Simulation summary

| Crystal | Space group | Case | Functional | Theoretical band gap [eV] |
|---|---|---|---|---|
| RuCoPd2Si8 | P4mm | -1.5% biaxial strain in the (001) plane | PBEsol | 0.00 |